pristine tungsten (110) substrate, surface W atom (bonded to 10 W, and to C and S of the adsorbate; 0.1 Å above the adsorbate-free surface's top heavy atom) beside reacted thiophene (split into C4H4 (on W) and S (on W)), coverage 0.88 per nm² by r2SCAN+rVV10 (remark: other products may be lower) -> smallest bonded W–W distance 2.74 angstrom, d$_{max}$(W–W) 3.27 angstrom, r(W_surf–C_ads) 2.15 angstrom, r(W_surf–S_ads) 2.44 angstrom